Computed values

Formula; Symmetry; Case; Functional; Vacuum work function [eV]
Ni5V(100); Cmmm; 7.0 Å slab; PBEsol; 4.9
Au2Ag8Zn; -; (001) film, about 12 Å thick (on the ordered crystal's own axes), with Cd for the outermost Ag; r2SCAN; 4.1